Calculations on an O atom (bonded to 1 In, 1 Ga and 1 Zn at 1.87 to 2.05 Å) in amorphous InGaZnO4 (cooled at 270 K/ps) (defect-free, quenched sample 7) with HSE06 on r²SCAN geometries (remark: such values missed their lab check; a learned potential made the glass) yield a quadrupole coupling C_Q of ¹⁷O of 5.68 MHz.